| Crystal | Case | Theory | Remark | Formation energy relative to H2O(g), CH4(g) and H2(g) [eV] |
|---|---|---|---|---|
| COOH adsorbed on Ir(211) precovered with 1.6 hfac per nm² | 1.82 nm² cell, hfac: hexafluoroacetylacetonate | r2SCAN+rVV10//rev-vdW-DF2 | the same calculation in rev-vdW-DF2 missed its lab check on clean surfaces | 0.50 |